Simulation summary

compound & space group & theory & enthalpy of formation [eV per atom] \\
\hline
Ga$_{9}$LaNi$_{2}$ & P6/mmm, no. 191 & r²SCAN & -0.30 \\